First-principles data

Q: What does SevenNet-l3i5 (machine-learned potential) give for wurtzite BeO in P63mc (+1.5% uniaxial strain along [0001])?
A: The energy relative to the unstrained cell is 2.106 meV/atom and the uniaxial stress, positive in tension is 6.403 GPa.

Task: estimate the rev-vdW-DF2 result for ordered SnS0.25Se0.75 in Pm (+2% uniaxial strain along [001]).
Answer: energy relative to the unstrained cell 1.484 meV/atom and uniaxial stress, positive in tension 0.884 GPa

Task: estimate the PBEsol+D3(BJ) result for Br1 Cl1 Li6 O2 in P4/mmm (+3.6% uniaxial strain along [001]).
Answer: energy relative to the unstrained cell 4.036 meV/atom and uniaxial stress, positive in tension 3.011 GPa

Task: estimate the PET-MAD-S 1.6 (machine-learned potential) result for W2Mo3N5 in P-6m2 (+1.6% biaxial strain in the (0001) plane, other dimensions held).
Answer: energy relative to the unstrained cell 10.04 meV/atom and mean in-plane stress, positive in tension 9.687 GPa

Task: estimate the MACE-MPA-0 (machine-learned potential) result for Co1 Hf2 Ni3 Si4 in C222 (-3% uniaxial strain along [100], other dimensions held).
Answer: energy relative to the unstrained cell 11.42 meV/atom and uniaxial stress, positive in tension -9.381 GPa

Task: estimate the DFT-PBE result for Cs2PdI2F4 in C2/m (-0.5% uniaxial strain along [010]).
Answer: energy relative to the unstrained cell 0.059 meV/atom and uniaxial stress, positive in tension -0.101 GPa

Task: estimate the DFT-PBE result for SnSb in Pmna (-3% biaxial strain in the (001) plane) (remark: doubtful).
Answer: energy relative to the unstrained cell 11.86 meV/atom

Task: estimate the MACE-MPA-0 (machine-learned potential) result for C15 ScIr2 in Fd-3m (+0.8% biaxial strain in the (110) plane).
Answer: energy relative to the unstrained cell 2.162 meV/atom and mean in-plane stress, positive in tension 2.540 GPa

Task: estimate the DFT-PBEsol result for GaAl in R-3m (+3% biaxial strain in the (10-10) plane, other dimensions held) (remark: doubtful).
Answer: energy relative to the unstrained cell 12.23 meV/atom

Q: What does rigid-ion Morse (force field) give for ordered Mg0.75Zn0.25O in R-3m (-3% biaxial strain in the (0001) plane, other dimensions held)?
A: The energy relative to the unstrained cell is 24.21 meV/atom and the mean in-plane stress, positive in tension is -14.79 GPa.

Task: estimate the PET-OMAD-S (machine-learned potential) result for Nb1 Ru2 Ti1 in Pmma (-1% biaxial strain in the (001) plane).
Answer: energy relative to the unstrained cell 2.657 meV/atom and mean in-plane stress, positive in tension -2.860 GPa

Q: What does PBEsol+U give for O5 Ti1 W1 in Amm2 (+2.4% biaxial strain in the (010) plane, other dimensions held)?
A: The energy relative to the unstrained cell is 23.10 meV/atom and the mean in-plane stress, positive in tension is 11.20 GPa.

Task: estimate the DFT-PBEsol result for a sheet of S5 Te1 W3 (+0.75% biaxial strain in its plane).
Answer: energy relative to the unstrained cell 1.555 meV/atom and mean in-plane stress, positive in tension 1.243 N/m

Q: What does DFT-PBE give for Ga1 In2 Te4 Tl1 in I222 (-3.6% biaxial strain in the (100) plane)?
A: The energy relative to the unstrained cell is 11.76 meV/atom and the mean in-plane stress, positive in tension is -1.646 GPa.

Task: estimate the revPBE result for Ni3Cu5 in P2/m (-0.75% biaxial strain in the (010) plane).
Answer: energy relative to the unstrained cell 1.211 meV/atom and mean in-plane stress, positive in tension -2.231 GPa

Q: What does PET-OMat-S (machine-learned potential) give for Ag5 Hf1 Sn2 in Pmm2 (+1% biaxial strain in the (100) plane)?
A: The energy relative to the unstrained cell is 1.519 meV/atom and the mean in-plane stress, positive in tension is 1.206 GPa.

Task: estimate the DFT-PBEsol result for Ga2 N1 P1 in Cm (+1.5% uniaxial strain along [001], other dimensions held).
Answer: energy relative to the unstrained cell 1.849 meV/atom and uniaxial stress, positive in tension 3.017 GPa

Q: What does DFT-PBEsol give for Ge2 O8 Si1 Zr1 in Cmmm (+0.8% biaxial strain in the (001) plane)?
A: The energy relative to the unstrained cell is 1.212 meV/atom and the mean in-plane stress, positive in tension is 2.855 GPa.

Q: What does DFT-PBE give for B2 La1 in P6/mmm (-1.5% biaxial strain in the (11-20) plane) (remark: doubtful)?
A: The energy relative to the unstrained cell is 5.198 meV/atom.

Task: estimate the PET-OMat-S+D3(BJ) (machine-learned potential) result for Ga3AlP2As2 in Cm (-1.5% uniaxial strain along [001]).
Answer: energy relative to the unstrained cell 1.680 meV/atom and uniaxial stress, positive in tension -1.687 GPa

Task: estimate the MACE-MPA-0 (machine-learned potential) result for B4 Co1 Fe3 in Pm (-3.6% biaxial strain in the (010) plane, other dimensions held).
Answer: energy relative to the unstrained cell 38.02 meV/atom and mean in-plane stress, positive in tension -24.61 GPa

Task: estimate the CHGNet 0.3.0 (machine-learned potential) result for As1 Te1 in Fm-3m (+2.4% uniaxial strain along [111]).
Answer: energy relative to the unstrained cell 1.037 meV/atom and uniaxial stress, positive in tension 0.566 GPa

Task: estimate the MACE-MPA-0 (machine-learned potential) result for Na1 O3 Ti2 in P-3m1 (-2.4% uniaxial strain along [11-20]).
Answer: energy relative to the unstrained cell 2.517 meV/atom and uniaxial stress, positive in tension -3.150 GPa

Task: estimate the GFN1-xTB (tight binding) result for a sheet of ordered W0.5Mo0.5Se2 (+0.75% uniaxial strain in its plane, at right angles to a shortest lattice vector).
Answer: energy relative to the unstrained cell 0.498 meV/atom and uniaxial stress, positive in tension 0.654 N/m

Q: What does DFT-PBEsol give for Pd5 Pt3 in Cmm2 (+2% biaxial strain in the (001) plane, other dimensions held) (remark: doubtful)?
A: The energy relative to the unstrained cell is 18.10 meV/atom.

Task: estimate the SevenNet-l3i5 (machine-learned potential) result for O9 Sn1 Sr3 Ti2 in P4/mmm (+1.5% biaxial strain in the (001) plane).
Answer: energy relative to the unstrained cell 5.699 meV/atom and mean in-plane stress, positive in tension 4.624 GPa

Task: estimate the rev-vdW-DF2 result for Mo2 Re1 S8 Ta1 in Pmm2 (-1% biaxial strain in the (010) plane).
Answer: energy relative to the unstrained cell 3.305 meV/atom and mean in-plane stress, positive in tension -2.810 GPa

Q: What does DFT-r2SCAN give for a sheet of Hf1 S2 Se2 Ti1 (+0.5% uniaxial strain along a shortest lattice vector)?
A: The energy relative to the unstrained cell is 0.182 meV/atom and the uniaxial stress, positive in tension is 0.381 N/m.

Q: What does DFT (LDA) give for tetragonal SrTiO3 in I4/mcm (-2% biaxial strain in the (001) plane)?
A: The energy relative to the unstrained cell is 10.83 meV/atom and the mean in-plane stress, positive in tension is -7.698 GPa.

Task: estimate the DFT-PBEsol result for Mn1 O4 Rh2 in Fd-3m (-2.4% biaxial strain in the (001) plane) (remark: doubtful).
Answer: energy relative to the unstrained cell 8.592 meV/atom

Task: estimate the DFT-PBEsol result for Mg1 O6 Sn2 Zn1 in R3 (+1.2% biaxial strain in the (0001) plane).
Answer: energy relative to the unstrained cell 3.100 meV/atom and mean in-plane stress, positive in tension 3.971 GPa

Task: estimate the DFT-PBE result for Fe2 Hf1 Si2 in Pbcm (-3% biaxial strain in the (100) plane) (remark: doubtful).
Answer: energy relative to the unstrained cell 33.04 meV/atom